First-principles data

compound	symmetry	case	theory	remark	result
La$_{2}$Pd$_{6}$B(10$\bar{1}$1) slab	R$\bar{3}$m	slab: large	RPBE	-	DFT (RPBE) adsorption energy for C* 2.93 eV; RPBE E$_{ad}$(CH$_{3}$) 1.06 eV; difference in adsorption energy (C minus CH$_{3}$) calculated with the RPBE functional 1.87 eV
Ni$_{2}$Ge$_{2}$P(100) slab	P2$_{1}$/m	slab: large	RPBE	-	DFT (RPBE) adsorption energy for C* 3.16 eV; RPBE E$_{ad}$(CH$_{3}$) 0.70 eV; difference in adsorption energy (C minus CH$_{3}$) calculated with the RPBE functional 2.46 eV
Pt4Zn11Al	P4/mmm	(101) surface, slab: large	RPBE	-	DFT (RPBE) adsorption energy for C* 3.43 eV; DFT (RPBE) adsorption energy for O* -0.50 eV; difference in energy of adsorption (C minus O) at the GGA-RPBE level 3.92 eV
Sc$_{2}$CoGe$_{6}$(001) slab	Amm2	-	RPBE	-	DFT (RPBE) adsorption energy for C* 2.73 eV; RPBE E$_{ad}$(CH$_{3}$) 0.68 eV; difference in adsorption energy (C minus CH$_{3}$) calculated with the RPBE functional 2.05 eV
BaRh2SiAs	Cmcm	(010) surface	RPBE	-	DFT (RPBE) adsorption energy for C* 3.81 eV; RPBE E$_{ad}$(CH$_{3}$) 0.88 eV; difference in adsorption energy (C minus CH$_{3}$) calculated with the RPBE functional 2.94 eV
TiNi$_{6}$Pt$_{4}$ZnAl$_{8}$(1110) slab	P4mm	-	RPBE	-	DFT (RPBE) adsorption energy for C* 2.65 eV
Co$_{2}$Pt$_{5}$B$_{2}$(0001) slab	P$\bar{3}$m1	slab: large	RPBE	relaxed again to a volume 9% larger than its try's	DFT (RPBE) adsorption energy for C* 3.94 eV; RPBE E$_{ad}$(CH$_{3}$) 0.75 eV; difference in adsorption energy (C minus CH$_{3}$) calculated with the RPBE functional 3.20 eV
HfTaC$_{2}$(10$\bar{1}$4) slab	R$\bar{3}$m	-	RPBE	-	DFT (RPBE) adsorption energy for C* 3.17 eV
Ni$_{5}$AlSi(112) slab	P4/mmm	slab: large	RPBE	-	DFT (RPBE) adsorption energy for C* 1.80 eV; DFT (RPBE) adsorption energy for O* -0.18 eV; difference in energy of adsorption (C minus O) at the GGA-RPBE level 1.97 eV
indium(III) antimonide(110) slab	-	-	RPBE	relaxed again to a volume 9% larger than its try's	DFT (RPBE) adsorption energy for C* 4.86 eV
WAlGe	P3212	(0001) surface, slab: large	RPBE	-	DFT (RPBE) adsorption energy for C* 2.12 eV; DFT (RPBE) adsorption energy for O* -1.38 eV; difference in energy of adsorption (C minus O) at the GGA-RPBE level 3.50 eV
AcPtSn(10$\bar{1}$0) slab	P$\bar{6}$2m	-	RPBE	-	DFT (RPBE) adsorption energy for C* 2.89 eV; RPBE E$_{ad}$(CH$_{3}$) 0.51 eV; difference in adsorption energy (C minus CH$_{3}$) calculated with the RPBE functional 2.38 eV